DFT results

Cu2PS8Sb [C2, No. 5] by rVV10 => volume per atom 24.8 Å³/atom
cesium hexafluorobromate [R-3m, No. 166], same cell size and shape as CsClF6 by DFT (PBEsol) => calculated lowest direct band-gap energy E_dir 4.001 eV
Mg2ZnZr2 [I4/mmm, No. 139] by DFT (PBEsol) => ρλ figure of merit for basal-plane transport 11.33 10⁻¹⁶ Ω m², (ρλ)_c 47.80 10⁻¹⁶ Ω m², Poisson's ratio (Hill) 0.288, longitudinal sound velocity v_l (polycrystalline) 4.889 km/s, S-wave velocity of the polycrystalline material 2.666 km/s, elastic Debye temperature θ_D 325.8 K
Al3Co4Si [Im-3m, No. 229] by hybrid DFT (HSE06) (remark: doubtful) => G_H 115.7 GPa, Young's modulus (Voigt–Reuss–Hill average) 285.5 GPa, highest phonon frequency at q = 0 for the cell used in the calculation 400.5 cm-1, energy of mixing ΔE_mix (reference states: CoSi and CoAl, both in space group Pm-3m) -67.53 meV per atom, Poisson's ratio (Hill) 0.234, longitudinal sound velocity v_l (polycrystalline) 7.189 km/s
CsCl-type KH [Pm-3m], -2.4% biaxial strain in the (001) plane by optPBE-vdW (remark: without LO-TO splitting) => highest phonon wavenumber at q = 0 (without LO–TO splitting) 457 cm-1
Al6Co4NbTa [I4/mmm, No. 139], -0.5% equibiaxial strain in (100) by optB88-vdW => DOS within ~0.4 eV of E_F 0.517 states/eV per atom
BrIPb [R-3m, No. 166], -2% equibiaxial strain in (0001) by r2SCAN+D3(BJ) => volume per atom 38.4 Å³/atom
AuIrSc4 [P4/mmm, No. 123] by TM => DOS within ~0.2 eV of E_F 1.326 states/eV per atom, spin polarization around the Fermi energy 23.45 %, largest local magnetic moment (spin contribution) 0.188 μB